{"formula": "YSF", "sg": "#187", "xc": "GGA-PBEsol", "εs": 16.9}
{"formula": "Ni4Au", "sg": "#12", "xc": "PET-OMat-S (machine-learned potential)", "lowest zone-centre optic mode frequency (negative when imaginary) [cm⁻¹]": 55.01}
{"formula": "Pb2Sn2SeS2Te", "sg": "Pmmm", "xc": "optB86b-vdW", "atomic volume [Å³/atom]": 28.1}
{"formula": "BaRuPb2O6", "sg": "#148", "xc": "BLYP", "ΔHf [eV/atom]": -1.51}
{"formula": "Cd4SSe3", "sg": "#156", "xc": "MS-PBEl", "remark": "doubtful: it includes the strain energy of another functional's geometry", "ΔHf [eV/atom]": -0.58}
{"formula": "Cu5Si", "sg": "#65", "xc": "r2SCAN+D3(BJ)-ATM", "ΔHf [eV/atom]": -0.05}
{"formula": "γ′-Ni4N", "case": "+1.2% biaxial strain parallel to (001)", "xc": "LDA", "total magnetic moment per atom [μB/atom]": 0.30}
{"formula": "Ba4FeCuO6", "sg": "#12", "xc": "PET-OMat-S (machine-learned potential)", "remark": "without LO-TO splitting", "ω_max(Γ) [cm⁻¹]": 633}
{"formula": "ZnN6", "sg": "P21/c", "case": "+2% biaxial strain in the (001) plane", "xc": "r2SCAN+D3(BJ)", "maximum distance from Zn to its first-shell neighbors [Å]": 2.035, "εzz (z normal to the (001) plane) [%]": -2.077}
{"formula": "Fr2NaScBr2Cl4", "sg": "#139", "xc": "AM05", "remark": "doubtful", "electron band mass [m_e]": 2.89}
{"formula": "CsVS3", "sg": "#20", "xc": "GGA-PBEsol", "B0 [GPa]": 23}
{"formula": "Mg2Cd2HgSeTe4", "sg": "#8", "case": "-2% biaxial strain parallel to (010)", "xc": "HSE", "atomic volume [Å³/atom]": 32.6}
{"formula": "3R-NbSe2", "sg": "R3m", "xc": "HSE12s", "near-Fermi-level density of states (DOS, window half-width ≈ 0.2 eV) [states/eV per atom]": 0.770, "average Fermi velocity [10⁵ m/s]": 2.767}
{"formula": "Y2Ag2Se3S", "sg": "Cm", "case": "at 4 GPa", "xc": "GGA-PBEsol", "remark": "without LO-TO splitting", "ω_max(Γ) [cm⁻¹]": 299}
{"formula": "Mg3CdTe4", "sg": "#215", "xc": "PET-MAD-S 1.6 (machine-learned potential)", "isotropic average of the lattice thermal conductivity tensor at room temperature [W m⁻¹ K⁻¹]": 7.283, "isotopically pure lattice thermal conductivity κ_pure at room temperature, averaged over x, y and z [W m⁻¹ K⁻¹]": 7.496}
{"formula": "Rh3PtGa2", "sg": "P2/m", "case": "+2% biaxial strain in the (001) plane", "xc": "r²SCAN", "near-Fermi-level density of states (DOS, window half-width ≈ 0.2 eV) [states/eV per atom]": 0.690, "strain energy per atom [meV/atom]": 11.87, "half-trace of the in-plane stress tensor (compression negative) [GPa]": 6.424}
{"formula": "Pt4Pd6LiAg", "sg": "#139", "xc": "BEEF-vdW", "near-Fermi-level density of states (DOS, window half-width ≈ 0.4 eV) [states/eV per atom]": 1.361}
{"formula": "Sn2Ge3", "sg": "#160", "xc": "rev-vdW-DF2", "atomic volume [Å³/atom]": 28.6}
{"formula": "MgPtPd2", "sg": "P4/mmm", "case": "-2% biaxial strain in the (001) plane", "xc": "r²SCAN", "calculated E_gap [eV]": 0.00}
{"formula": "TiNb7", "sg": "P4/mmm", "xc": "r²SCAN", "atomic volume [Å³/atom]": 17.9}
{"formula": "Pb2TiNbO6", "sg": "#123", "case": "-1% biaxial strain parallel to (001)", "xc": "r²SCAN", "εzz (z normal to the (001) plane) [%]": 0.750}
{"formula": "Cs2TlPO4", "sg": "#44", "xc": "DD-r2SCANH", "calculated minimum direct energy gap [eV]": 6.729}
{"formula": "TaZr3C2N2", "sg": "#65", "xc": "GGA-PBEsol", "near-Fermi-level density of states (DOS, window half-width ≈ 0.2 eV) [states/eV per atom]": 0.292, "Voigt–Reuss–Hill shear modulus [GPa]": 185.8, "aggregate Young's modulus Y (VRH) [GPa]": 456.1, "Hill-averaged Poisson ratio": 0.227, "speed of sound (longitudinal, polycrystalline) [km s⁻¹]": 7.680, "speed of sound (shear waves, polycrystal) [km s⁻¹]": 4.563}
{"formula": "Ga5NP3As", "sg": "Imm2", "xc": "PET-OMAD-S (machine-learned potential)", "atomic volume [Å³/atom]": 18.5}